formula; space group; case; method; result
InNbO4; P2/c, no. 13; +0.8% uniaxial deformation along [100]; MACE-MPA-0 (machine-learned potential); "energy relative to the unstrained cell 0.341 meV/atom; uniaxial stress, positive in tension 1.086 GPa"
Ga5Al3Te3Se5; P3m1; +1.2% shear strain between [11-20] and [1-100]; MACE-MPA-0+D3(BJ) (machine-learned potential); "energy relative to the unstrained cell 0.305 meV/atom; shear stress 0.305 GPa"
L12 NbRu3; -; +2.4% uniaxial deformation along [110]; PET-OMat-S (machine-learned potential); "energy relative to the unstrained cell 7.681 meV/atom; uniaxial stress, positive in tension 6.736 GPa"
Bi2S3; Pccn, no. 56; (001) in-plane biaxial strain of +2.4%, no out-of-plane cell relaxation; DFT (r2SCAN); "energy relative to the unstrained cell 3.806 meV/atom; mean in-plane stress, positive in tension 0.849 GPa"
TiFe2Al; P4/mmm; -1.5% biaxial strain in the (100) plane; PET-OMat-S (machine-learned potential); "energy relative to the unstrained cell 5.511 meV/atom; mean in-plane stress, positive in tension -4.876 GPa"
Ta7Mo; P4/mmm; +1% biaxial strain in the (001) plane; EAM (force field); "energy relative to the unstrained cell 2.559 meV/atom; mean in-plane stress, positive in tension 2.317 GPa"
cubic Nb3Sn; -; (110) in-plane biaxial strain of -3%, no out-of-plane cell relaxation; DFT (PBEsol); "energy relative to the unstrained cell 40.79 meV/atom; mean in-plane stress, positive in tension -13.50 GPa"
RuFeP4; P2/m, no. 10; +1% biaxial strain parallel to (001); DFT (PBEsol); "energy relative to the unstrained cell 3.851 meV/atom; mean in-plane stress, positive in tension 4.606 GPa"
RuCoNiCu2Al5; Amm2, no. 38; -1.2% uniaxial deformation along [001]; PET-OMat-S (machine-learned potential); "energy relative to the unstrained cell 1.206 meV/atom; uniaxial stress, positive in tension -2.498 GPa"
Zr2TiWSi4; Pm, no. 6; +0.75% biaxial strain parallel to (001); PET-OMat-S (machine-learned potential); "energy relative to the unstrained cell 1.782 meV/atom; mean in-plane stress, positive in tension 2.315 GPa"
Zr4Ir2Co; R-3m, no. 166; -2% biaxial strain parallel to (0001); PET-OMat-S (machine-learned potential); "energy relative to the unstrained cell 6.984 meV/atom; mean in-plane stress, positive in tension -2.939 GPa"
Pb5SO8; P2_1/c, no. 14; -1% biaxial strain parallel to (001); DFT (r2SCAN); "energy relative to the unstrained cell 0.649 meV/atom; mean in-plane stress, positive in tension -0.696 GPa"